With r²SCAN, we obtain for a Ga atom (bonded to 4 O at 1.84 to 1.89 Å) in low-density amorphous InGaZnO$_4$ (5.53 g/cm³) (defect-free, quenched sample 4) (remark: such values missed their lab check; a learned potential made the glass) a quadrupole interaction constant C_Q of the ⁷¹Ga nucleus of 14.6 MHz and an EFG asymmetry parameter η of 0.14.
Calculations on a chromium-for-molybdenum substitution in α-MoSi$_2$ (No. 139) with RPBE (remark: not checked against measurements) yield a relaxation volume of -4.2 Å^3, a slope of the defect formation energy versus biaxial strain in the (001) plane (tensile positive) of 80 meV/% and a ∂E$_{form}$/∂ε for [100] uniaxial loading with free lateral relaxation, tensile strain positive of 30 meV/%.